Simulation summary

According to rev-vdW-DF2//r2SCAN+rVV10, the etch step (*O)SiF(CH3)2 + HCl(g) → *OH + SiClF(CH3)2(g) (HCl breaking the last Si-O back bond) on (101) surface of α-cristobalite SiO2 with a single-silanol density of 4.9 nm⁻² (periodic slab with a lateral area of 1.63 nm²) (remark: not checked against measurements) has an adsorption energy ΔE_ads of the unreacted species (more negative = more strongly bound) of -0.36 eV, a reaction energy from separated reactants to separated products of 0.40 eV, an energy change on forming the adsorbed products from the separated reactants of -0.06 eV and an E_des of the gaseous product of 0.45 eV.
At the rev-vdW-DF2//r2SCAN+rVV10 level, the etch step (*Si)3Si(CH3) + HF(g) → (*Si)2SiF(CH3) + *SiH (HF breaking the Si-Si back bond) on Si(111), with one H on each top Si atom (1.15 nm² cell) (remark: not checked against measurements) shows an adsorption energy ΔE_ads of the unreacted species (more negative = more strongly bound) of -0.16 eV and a reaction energy from separated reactants to product of -0.11 eV.
According to RPBE//r2SCAN+rVV10, the etch step Cl2(g) → Cl (on 1 Al) + Cl (on 1 O), with the surface's O-Al formed (Cl2 breaking its Cl-Cl bond) on bare α-Al2O3(0001) (1.37 nm² cell) (remark: not checked against measurements) has an adsorption energy E_ads prior to reaction, with negative values for exothermic adsorption of -0.23 eV and a reaction energy from the separated reactants to the product of -0.19 eV.
According to rev-vdW-DF2//r2SCAN+rVV10, the etch step Br2(g) → Br (held as an anion, near the surface but with no covalent bond to it) + Br (on a further Ge and a further Ge), with the surface's Ge-Ge parted (the first reaction of Br2 near the Ge-Ge back bond of (*Ge)2GeBr2; once the site has reacted with 1 HBr) on hydrogen-passivated Ge(100)-2×1 surface with one hydrogen atom on each dimer atom (periodic slab with a lateral area of 1.28 nm²) (remark: not checked against measurements) has an adsorption energy ΔE_ads of the unreacted species (more negative = more strongly bound) of -0.53 eV and a reaction energy from separated reactants to product of -0.78 eV.